| crystal | symmetry | system | method | remark | result |
|---|---|---|---|---|---|
| HfZr3O8 | Amm2 | - | GGA-PBEsol | - | lattice constant a 3.575 Å; lattice constant b 7.148 Å; lattice constant c 10.33 Å; density 7.298 g/cm³; mean distance to the nearest neighbour 2.066 Å |
| orthorhombic TaTi₃Si₃Ge | Pmm2 | (001) in-plane biaxial strain of -1.2% | GGA-PBEsol | - | density of states within about 0.2 eV of the Fermi level 0.581 states/eV per atom; energy relative to the unstrained cell 2.178 meV/atom; mean in-plane stress, positive in tension -1.941 GPa |
| orthorhombic B₂NP | Cmm2 | P = 4 GPa | MACE-MPA-0+D3(BJ) (machine-learned potential) | doubtful: it relaxed to a cell whose proportions differ from the given one's by over 8% | volume 10 Å³ per atom |
| trigonal ordered LiCl₀.₅Br₀.₅ | P3m1 | (0001) in-plane biaxial strain of -1% | GGA-PBEsol | - | lattice constant a 3.968 Å; lattice constant c 6.470 Å; density 2.432 g/cm³; mean distance to the nearest neighbour 2.385 Å; shortest distance from Cl to its first shell of neighbours 2.341 Å; longest distance from Cl to its first shell of neighbours 2.389 Å |